How well do first-principles methods describe Ca3Ir4Ge13 (Pm-3n)?

Band gap: calculated: DFT (r2SCAN) 0.00 eV | measured: 0 eV (Pr3Rh4Sn13 type, cP40, a metal, no gap)